DFT results

Calculations on ScPtIn (space group P-62m) with HSE06 hybrid DFT yield a density of states within about 0.2 eV of the Fermi level of 0.530 states/eV per atom.